Calculated properties

formula	case	theory	remark	O K-edge absorption cross section at the 1st of 3 peaks [Mb]	peak absorption cross section at the oxygen K edge (2nd peak out of 3) [Mb]	O K-edge XANES peak cross-section (peak 3 of 3) [Mb]
low-density amorphous structure of InGaZnO4 at 4.75 grams per cubic centimetre	O atom (neighbours Ga at 1.83 Å (which has 4 O), Zn at 1.98 Å (4 O), In at 2.09 Å (5 O)), defect-free, quenched sample 7, 1 eV broadening, energy scale calibrated to ZnO's measured peak	r2SCAN with a full core hole	not checked against measurements; a learned potential made the glass	1.06	0.67	0.43